DFT results

formula	theory	forward barrier E_a,fwd, referenced to the adsorbed reactant [eV]
splitting of CHCO* into co-products CH* and CO* on the (0001) face of ruthenium	RPBE//rev-vdW-DF2	0.26